{"formula": "tetragonal LaVO4", "sg": "I41/amd, #141", "case": "W at the vanadium position, 1 in 6", "xc": "r²SCAN", "a [Å]": 7.487, "lattice parameter c [Å]": 6.598, "mean dopant–neighbour distance over the 4 closest atoms [Å]": 1.776, "relative change in volume per atom [%]": 1.371}